Computed values

orthorhombic Pd<sub>2</sub>AgY<sub>3</sub>Si<sub>2</sub>Ge (space group Amm2, no. 38) was studied in SevenNet-0 (machine-learned potential), where its mean atomic volume equals 19.6 Å³/atom.
Within HSE06+D3(BJ), monoclinic CCl<sub>3</sub>F<sub>3</sub>Ge (space group C2/m, no. 12) (in the unit cell of CCl<sub>3</sub>F<sub>3</sub>Si) (remark: doubtful) is found to have a harmonic mean of the directional hole effective masses of 3.546 m_e.
Within MS-PBEl, tetragonal ZnSnPbSe<sub>3</sub> (space group I4mm, no. 107) is found to have a ΔH<sub>f</sub> of -0.34 eV/atom.
Within PBEsol, K2BaSiSe4 (space group I-42m) is found to have a harmonic mean of the directional hole effective masses of 0.990 m_e.
tetragonal LaKCl<sub>4</sub> (space group P4/mmm, no. 123) was studied in LDA+SOC, where its calculated min. direct gap equals 3.474 eV.
Ag1 La1 Pb1 Se3 (space group P2_1/m) was studied in r2SCAN, where its average electron effective mass equals 0.57 m_e.
Within r2SCAN, KAuH3 (space group I4/mmm) is found to have a cell length a of 5.828 Å, a unit-cell parameter c of 8.450 Å, a density ρ of 5.534 g/cm^3 and a mean NN distance of 1.916 Å.
Within HSE06, LiPt4PdSb (space group P4/mmm) (remark: doubtful: it includes the strain energy of another functional's geometry) is found to have a ΔH<sub>f</sub> of -0.48 eV/atom.
rhombohedral Co<sub>3</sub>VSe<sub>6</sub> (space group R-3, no. 148) was studied in r2SCAN, where its largest single-site spin moment (m<sub>max</sub>) equals 1.815 μB.
Within LDA, orthorhombic I<sub>3</sub>F (space group Cmc2<sub>1</sub>, no. 36) is found to have a wavenumber of the lowest-lying optical phonon at the Brillouin zone centre (negative if imaginary) of 15.93 cm^-1.
Within r2SCAN, tetragonal Zn<sub>2</sub>Ni<sub>9</sub>Fe (space group P4/mmm, no. 123) (at p = 7.5 GPa) is found to have a mean atomic volume of 10.6 Å³/atom.
monoclinic Ga<sub>4</sub>YLaCa<sub>2</sub>Si<sub>4</sub> (space group C2/m, no. 12) (in the unit cell of Ca<sub>2</sub>LaYAl<sub>4</sub>Si<sub>4</sub>) was studied in HSE06, where its electronic DOS in a window of about ±0.4 eV centered on the Fermi energy equals 0.310 states/eV per atom.
Co2Pb5 (space group R-3m) (on the lattice of Pt2Pb5) was studied in HSE06, where its calculated energy band gap equals 0.00 eV.
RbGeBi (space group P63mc) was studied in N12, where its stiffness matrix element C44 equals 11.43 GPa, its Hill-averaged Poisson ratio equals 0.269, its longitudinal acoustic velocity (polycrystalline average) equals 2.573 km s⁻¹, its transverse sound velocity v<sub>t</sub> of the polycrystalline aggregate equals 1.447 km s⁻¹ and its Debye temperature from elastic wave velocities equals 144.5 K.
Rb2SnSb2 (space group Ibam) was studied in BEEF-vdW, where its harmonic mean of the directional hole effective masses equals 1.037 m_e.
Within r2SCAN, rhombohedral ordered Ca<sub>3</sub>Mo<sub>0.5</sub>W<sub>1.5</sub>O<sub>9</sub> (space group R3, no. 146) is found to have a ΔH<sub>f</sub> of -2.89 eV/atom.
Within MACE-MPA-0 (machine-learned potential), MoPt2-type Ni<sub>2</sub>V (strained +4.5% in shear between [010] and [100]) is found to have an energy relative to the unstrained structure of 8.911 meV/atom and a shear stress τ of 5.483 GPa.
cubic NiPt<sub>7</sub> (space group Fm-3m, no. 225) (-3% [111] uniaxial strain, lateral dimensions fixed) was studied in optB86b-vdW, where its net spin moment equals 0.20 μ_B/atom.
tetragonal ZnPb<sub>2</sub>SSe<sub>2</sub> (space group I4mm, no. 107) was studied in PBEsol, where its electronic DOS in a window of about ±0.2 eV centered on the Fermi energy equals 0.159 states/eV per atom.
Within PET-MAD-S 1.6 (machine-learned potential), monoclinic MoSr<sub>3</sub>S<sub>6</sub> (space group P2<sub>1</sub>/c, no. 14) (remark: without LO-TO splitting) is found to have a maximum zone-center phonon frequency (no LO-TO splitting) of 398 cm^-1.
K4CuAgSbBi (space group Cm) (+0.5% uniaxial strain along [001]) was studied in r2SCAN, where its mean atomic volume equals 34.2 Å³/atom.
Within PBEsol, orthorhombic Sn<sub>3</sub>TiO<sub>8</sub> (space group Immm, no. 71) is found to have a mean atomic volume of 11.8 Å³/atom.
Within HSE06+D3(BJ), Sb8Se5STe6 (space group Cm) (+3% uniaxial strain along [100]) is found to have a calculated energy band gap of 0.72 eV.
monoclinic Mo<sub>3</sub>Se<sub>2</sub>S<sub>2</sub> (space group C2/m, no. 12) was studied in r2SCAN, where its electronic DOS in a window of about ±0.2 eV centered on the Fermi energy equals 0.673 states/eV per atom.